monoclinic zirconia, F dopant on an O site adjacent to F at an interstitial site, charge +1, spin 1/2, on the O site with 3 Zr at a mean 2.09 Å, about C1 symmetry, nucleus: Zr with 7 O at 2.06 to 2.32 Å and 1 F at 2.18 Å, 2.24 Å from the atom with the most spin; HSE06 hybrid DFT (remark: the isotropic part is numerically unsure by about 3 MHz; the isotropic part lacks core polarization); ⁹¹Zr Fermi contact term A$_{iso}$ 3.04 MHz